Si2CN4 (Aea2), interstitial Pt / DFT-HSE06 (remark: a lower state may be missing; a charge may not be stable; this method missed its lab check on levels) / zero-phonon line energy E_ZPL for capture of a hole by the defect with charge -1: 3.77 eV / structural relaxation energy after a defect of charge -1 captures a hole: 1.63 eV / average phonon energy for hole capture in charge state -1: 86 meV / ΔE_b (classical, nonradiative hole capture, q = -1): 0.71 eV / E_em (radiative h⁺ capture, initial charge -1): 2.14 eV / FWHM at 300 K of the luminescence from hole capture by a centre of charge -1: 0.91 eV
GeSi3 (P-4m2), Rh on Si's site, an ordered alloy, on the 1c site with 4 Si neighbours at a mean 2.36 Å / DD-RSH-CAM (remark: a charge may not be stable; this method missed its lab check on levels) / zero-phonon line energy E_ZPL for capture of a hole by the defect with charge 0: 0.43 eV
Al7BN8 (Cm, no. 8), manganese on the aluminum site (Mn(Al)), chemically ordered alloy, 4b site, 4 N neighbors, mean bond length 1.90 Å / DD-RSH-CAM (remark: this method missed its lab check on levels) / zero-phonon line for electron capture in charge state 0: 3.63 eV / structural relaxation energy after a defect of charge 0 captures an electron: 0.92 eV / mean phonon energy of the q → q − 1 electron-capture transition with q = 0: 88 meV / lower-bound estimate of the Huang–Rhys parameter S for electron trapping in charge state 0: 10.4 / classical barrier for nonradiative electron capture in the 0 charge state: 1.98 eV / PL peak position for radiative electron capture by the 0 charge state: 2.71 eV
ordered Hf0.5Zr0.5O2 (P-1, no. 2), silver on the zirconium site (Ag(Zr)), ordered alloy / DFT-HSE06 / zero-phonon line energy E_ZPL for capture of a hole by the defect with charge -3: 2.98 eV / structural relaxation energy after a defect of charge -3 captures a hole: 1.12 eV / average phonon energy for hole capture in charge state -3: 56 meV / ΔE_b (classical, nonradiative hole capture, q = -3): 0.77 eV / E_em (radiative h⁺ capture, initial charge -3): 1.86 eV / FWHM at 300 K of the luminescence from hole capture by a centre of charge -3: 0.66 eV
ordered Mg0.5Zn0.5O (Pmc21, no. 26), lithium on the magnesium site (Li(Mg)), ordered alloy / DFT-HSE06 (remark: a lower state may be missing; not checked against measurements) / zero-phonon line for electron capture in charge state 0: 3.08 eV / structural relaxation energy after a defect of charge 0 captures an electron: 0.94 eV / mean phonon energy of the q → q − 1 electron-capture transition with q = 0: 53 meV / lower-bound estimate of the Huang–Rhys parameter S for electron trapping in charge state 0: 17.9 / classical barrier for nonradiative electron capture in the 0 charge state: 1.21 eV / PL peak position for radiative electron capture by the 0 charge state: 2.14 eV
ordered Mg0.125Zn0.875Se (F-43m, no. 216), bismuth on the magnesium site (Bi(Mg)), ordered alloy / r²SCAN with HSE06 band edges + a polaron self-interaction correction / zero-phonon line energy E_ZPL for capture of a hole by the defect with charge 0: 2.07 eV / structural relaxation energy after a defect of charge 0 captures a hole: 0.61 eV / average phonon energy for hole capture in charge state 0: 14 meV / S (Huang–Rhys, lower bound) for h⁺ capture at q = 0: 43.0 / ΔE_b (classical, nonradiative hole capture, q = 0): 0.87 eV / FWHM at 300 K of the luminescence from hole capture by a centre of charge 0: 0.42 eV
zincblende cadmium monosulfide, lead on the cadmium site (Pb(Cd)) / r²SCAN with HSE06 band edges / zero-phonon line for electron capture in charge state +1: 1.19 eV / structural relaxation energy after a defect of charge +1 captures an electron: 0.34 eV / mean phonon energy of the q → q − 1 electron-capture transition with q = +1: 32 meV / lower-bound estimate of the Huang–Rhys parameter S for electron trapping in charge state +1: 10.9 / classical barrier for nonradiative electron capture in the +1 charge state: 0.52 eV / spectral width of the emission at T = 300 K (e⁻ capture, initial q = +1): 0.33 eV
ordered PbZr0.5Ti0.5O3 (R3m, no. 160), interstitial palladium (Pd(i)) / DFT-HSE06 (remark: a lower state may be missing; this method missed its lab check on levels) / zero-phonon line energy E_ZPL for capture of a hole by the defect with charge +1: 2.14 eV / structural relaxation energy after a defect of charge +1 captures a hole: 1.34 eV / E_em (radiative h⁺ capture, initial charge +1): 0.80 eV / FWHM at 300 K of the luminescence from hole capture by a centre of charge +1: 0.71 eV
ordered Mg0.5Zn0.5Se (P-4m2, no. 115), interstitial potassium (K(i)), ordered alloy / DD-RSH-CAM (remark: the carriers may be the host's own; a lower state may be missing; this method missed its lab check on levels) / zero-phonon line energy E_ZPL for capture of a hole by the defect with charge 0: 3.29 eV / structural relaxation energy after a defect of charge 0 captures a hole: 0.68 eV / E_em (radiative h⁺ capture, initial charge 0): 2.60 eV / FWHM at 300 K of the luminescence from hole capture by a centre of charge 0: 0.45 eV
Al3N4Y (Cm, no. 8), strontium on the aluminum site (Sr(Al)), ordered alloy, Wyckoff position 2a, coordinated by 4 N at an average distance of 1.96 Å / DFT-HSE06 (remark: a lower state may be missing; not checked against measurements) / zero-phonon line for electron capture in charge state 0: 3.25 eV / structural relaxation energy after a defect of charge 0 captures an electron: 0.60 eV / mean phonon energy of the q → q − 1 electron-capture transition with q = 0: 65 meV / lower-bound estimate of the Huang–Rhys parameter S for electron trapping in charge state 0: 9.2 / classical barrier for nonradiative electron capture in the 0 charge state: 2.94 eV / PL peak position for radiative electron capture by the 0 charge state: 2.65 eV
rhombohedral LaAlO3 (R-3c), interstitial Ta / r²SCAN with HSE06 band edges (remark: a lower state may be missing; the guest may have taken a host atom's site; an unsure finite-size correction) / zero-phonon line energy E_ZPL for capture of a hole by the defect with charge +4: 3.27 eV / structural relaxation energy after a defect of charge +4 captures a hole: 0.81 eV / average phonon energy for hole capture in charge state +4: 59 meV / S (Huang–Rhys, lower bound) for h⁺ capture at q = +4: 13.6 / ΔE_b (classical, nonradiative hole capture, q = +4): 1.86 eV / FWHM at 300 K of the luminescence from hole capture by a centre of charge +4: 0.57 eV
Ga7AlAs8 (F-43m), vanadium (V, which isn't a vacancy) on Al's site, an ordered alloy / DFT-HSE06 (remark: this method missed its lab check on levels) / zero-phonon line energy E_ZPL for capture of a hole by the defect with charge -1: 1.33 eV / structural relaxation energy after a defect of charge -1 captures a hole: 0.16 eV / average phonon energy for hole capture in charge state -1: 22 meV / S (Huang–Rhys, lower bound) for h⁺ capture at q = -1: 7.1 / ΔE_b (classical, nonradiative hole capture, q = -1): 2.21 eV / E_em (radiative h⁺ capture, initial charge -1): 1.17 eV